Formula, Symmetry, System, Method, Result
monoclinic PtNi3Si4, Pm, under an applied pressure of 7.5 GPa, PBE, distance from Pt to its farthest first-shell neighbor 2.740 angstrom; (V − V_0)/V_0 -3.995 %
monoclinic Pt4TiSi3, Pm, -1.6% (010) biaxial strain, PBEsol, distance from Pt to its farthest first-shell neighbor 2.945 angstrom; (010) out-of-plane strain 2.519 %
monoclinic LuZrPtAu3, Cm, under an applied pressure of 16 GPa, PBE, distance from Pt to its farthest first-shell neighbor 2.954 angstrom; (V − V_0)/V_0 -9.091 %
orthorhombic MgHfFe2Pt2, Imm2, -1% (001) biaxial strain, PBE, distance from Pt to its farthest first-shell neighbor 3.134 angstrom; (001) out-of-plane strain 0.999 %
orthorhombic ZrPtSi, Pnma, -, PBEsol, distance from Pt to its farthest first-shell neighbor 2.550 angstrom
monoclinic Zr2TiPtSi4, Pm, +2% (001) biaxial strain, r2SCAN, distance from Pt to its farthest first-shell neighbor 2.667 angstrom
FeB-type YPt, -, +2.4% [001] uniaxial strain, r2SCAN, distance from Pt to its farthest first-shell neighbor 3.095 angstrom; avg. transverse strain ε_T -0.859 %
orthorhombic Fe2PtNi9, Cmmm, +1.6% [100] uniaxial strain, PBEsol, distance from Pt to its farthest first-shell neighbor 2.554 angstrom; avg. transverse strain ε_T -0.484 %
monoclinic VPtTe4, P2/m, under an applied pressure of 6 GPa, PBEsol, distance from Pt to its farthest first-shell neighbor 2.698 angstrom; (V − V_0)/V_0 -8.433 %
monoclinic ZrPt3Se8, C2/m, -3% [001] uniaxial strain, PBE+D3(BJ), distance from Pt to its farthest first-shell neighbor 2.594 angstrom; avg. transverse strain ε_T 1.271 %
monoclinic NbPt3S6Se2, P2/m, under an applied pressure of 8 GPa, PBE+D3(BJ), distance from Pt to its farthest first-shell neighbor 2.571 angstrom; (V − V_0)/V_0 -11.17 %
orthorhombic Fe2Co2PtNi, Amm2, +2% (001) biaxial strain, PBE, distance from Pt to its farthest first-shell neighbor 2.945 angstrom; (001) out-of-plane strain -2.988 %
Pt4GeSi3, Pm, +1% uniaxial strain along [010], PBE, distance from Pt to its farthest first-shell neighbor 3.037 angstrom; avg. transverse strain ε_T -0.373 %
PtPdZn2, Pmmm, +2% biaxial strain in the (001) plane, PBEsol, distance from Pt to its farthest first-shell neighbor 2.902 angstrom; (001) out-of-plane strain -1.561 %
orthorhombic Pt7Si4, Imm2, +0.5% (100) biaxial strain, PBEsol, distance from Pt to its farthest first-shell neighbor 2.955 angstrom; (100) out-of-plane strain -0.751 %
orthorhombic ordered PtGe0.5Si0.5, Pmc21, +0.8% [100] uniaxial strain, PBEsol, distance from Pt to its farthest first-shell neighbor 2.942 angstrom; avg. transverse strain ε_T -0.302 %
monoclinic PtPd2NiGe4, Pm, -1.5% [100] uniaxial strain, PBE, distance from Pt to its farthest first-shell neighbor 3.018 angstrom; avg. transverse strain ε_T 0.583 %
orthorhombic PtPdSnSi, Pmc21, -1.5% (010) biaxial strain, PBEsol, distance from Pt to its farthest first-shell neighbor 2.958 angstrom; (010) out-of-plane strain 1.841 %
monoclinic PtPdSe4, P21/c, +2% [001] uniaxial strain, rev-vdW-DF2, distance from Pt to its farthest first-shell neighbor 2.480 angstrom; avg. transverse strain ε_T -1.200 %
monoclinic PtPdNi2Ge4, Pm, -2.25% [010] uniaxial strain, PBEsol, distance from Pt to its farthest first-shell neighbor 2.930 angstrom; avg. transverse strain ε_T 0.892 %
monoclinic CoPt3Ge4, Pm, -0.8% (010) biaxial strain, PBE, distance from Pt to its farthest first-shell neighbor 3.015 angstrom; (010) out-of-plane strain 0.983 %
orthorhombic VReIrPt, Pmm2, -1.5% (001) biaxial strain, PBE, distance from Pt to its farthest first-shell neighbor 2.809 angstrom; (001) out-of-plane strain 1.026 %
orthorhombic PtIrGeSi, Pmn21, +1% [010] uniaxial strain, PBEsol, distance from Pt to its farthest first-shell neighbor 3.001 angstrom; avg. transverse strain ε_T -0.320 %
Mn2PtPd, Pmmm, +2.4% uniaxial strain along [100], PBEsol, distance from Pt to its farthest first-shell neighbor 2.822 angstrom; avg. transverse strain ε_T -0.602 %